HSE06 hybrid DFT gives C28H16Br4N4 (P-1) a computed minimum vertical gap between the valence and conduction bands of 2.77 eV and a computed E_gap with SO coupling of 2.63 eV.
HSE06 hybrid DFT predicts that Na₂CeTiS₄ (No. 10) has a computed VBM–CBM gap of 1.82 eV.